Calculated properties

Q: What does HSE06@PBE give for a neutral O vacancy (site 1 of 3) in β-Li₃PO₄ (space group Pmn2₁, #31) (32-atom host supercell)?
A: The calculated widest gap near the Fermi level is 5.760 eV and the calculated gap between filled and empty levels is 5.760 eV.
In experiments on undoped Li3PO4 (γ, Pnma), the band gap is 8.0 eV (single crystal).

Task: estimate the optB88-vdW result for an isolated sheet of GeSb₂Te₄ (space group R3m, #160) (1 monolayer) (remark: doubtful).
Answer: electron affinity 4.79 eV

Q: What does PBEsol give for NiCuAl3 (space group P3m1)?
A: The lattice constant a is 4.068 Å, the lattice constant c is 4.891 Å, the density is 4.814 g/cm³, the mean distance to the nearest neighbour is 2.429 Å and the shortest distance between two atoms is 2.409 Å.

Task: estimate the BLYP result for La₂AgCuSe₄ (space group Pma2, #28).
Answer: hole mass (harmonic mean over directions) 0.809 m_e

Task: estimate the PBE result for CuAl2-type Ta2Ni (space group I4/mcm).
Answer: formation energy -0.23 eV per atom

Q: What does PET-OMAD-S (machine-learned potential) give for Na3YIn2S6 (space group C2/m)?
A: The bulk modulus is 48 GPa.

Q: What does MACE-MPA-0 (machine-learned potential) give for SnSi₃GeC₅ (space group C222₁, #20)?
A: The volume is 11.9 Å³ per atom.

Task: estimate the HSE06@PBE result for a (110) slab of chalcopyrite MgSnAs₂ (space group I-42d, #122) (thickness t = 4.3 Å).
Answer: electron affinity 3.95 eV

Q: What does PBE give for OsAl₂ (space group I4/mmm, #139) (-1.6% biaxial strain in the (001) plane)?
A: The lattice constant a is 3.133 Å and the lattice constant c is 8.441 Å.
Experiment gives unstrained OsAl2 (MoSi2 type, I4/mmm) a = 3.162, c = 8.302 Å.

Task: estimate the PBEsol result for neutral antisite Tl on the Rb sublattice in RbTlTe (space group Pnma, #62) (24-atom host supercell).
Answer: mean outward shift of the defect site's first shell of neighbours -0.061 Å and largest shift of a host atom 0.139 Å

Task: estimate the r2SCANh result for AgTaO3 (space group R-3c).
Answer: calculated widest gap near the Fermi level 2.932 eV and calculated gap between filled and empty levels 2.932 eV

Task: estimate the r²SCAN result for neutral antisite Sc on the Mg sublattice in B2 MgSc (space group Pm-3m, #221) (32-atom supercell, Mg-rich conditions).
Answer: formation energy 0.64 eV

Task: estimate the r²SCAN result for a (010) slab of In₂GaAsSb₂ (space group Imm2, #44) (thickness t = 19.9 Å).
Answer: mean distance to the nearest neighbour 2.629 Å, distance between the film's outermost nuclei 18.13 Å and shortest distance between two atoms 2.563 Å

Q: What does LDA give for neutral antisite Li on the Sb sublattice in LiPd₂Sb (space group Fm-3m, #225) (32-atom host supercell)?
A: The density of states within about 0.4 eV of the Fermi level is 0.415 states/eV per atom.

Task: estimate the RPBE+D3 result for an isolated sheet of BiSb₇Te₁₂ (space group R3m, #160) (2 layers thick).
Answer: electron affinity 4.11 eV

Task: estimate the PBEsol result for a (010) slab of Bi₂Sb₂S₃Te₃ (space group Cm, #8) (thickness t = 4.1 Å).
Answer: ionization potential 5.03 eV

Q: What does PET-MAD-S 1.6+D3(BJ) (machine-learned potential) give for CsRbSnF₆ (space group P3m1, #156)?
A: The volume is 17.7 Å³ per atom.

Q: What does PBEsol give for Ga substituting for Cd in CdCoO2 (space group R-3m) (14.3% Ga)?
A: The lattice constant a is 3.088 Å, the lattice constant c is 15.80 Å, the mean distance from the doped site to its 6 nearest neighbours is 2.022 Å and the change in volume per atom is -0.479 %.

Task: estimate the PBEsol result for a neutral Ti vacancy in anti-rutile Ti₂N (24-atom host supercell).
Answer: density of states within about 0.4 eV of the Fermi level 0.612 states/eV per atom

Q: What does HSE06 give for Na₃SbSeS₃ (space group R3m, #160)?
A: The calculated widest gap near the Fermi level is 2.810 eV and the calculated gap between filled and empty levels is 2.810 eV.

Q: What does PBE give for Sc7InN8 (space group C2/m)?
A: The lattice constant a is 11.12 Å, the lattice constant b is 6.415 Å, the lattice constant c is 5.558 Å and the β of the conventional cell is 109.5 °.

Q: What does PET-MAD-S 1.6 (machine-learned potential) give for the (001) surface of PtPdGeSi (space group P21/m) (18.2 Å film)?
A: The surface energy is 1.00 J/m².

Task: estimate the LDA result for Sn substituting for As in Si3As4 (space group P-43m) (1 in 16).
Answer: substitution energy 0.89 eV

Task: estimate the PET-OMat-S (machine-learned potential) result for a neutral Ge vacancy in GeC (space group P-6m2) (36-atom cell, Ge-rich).
Answer: formation energy 3.46 eV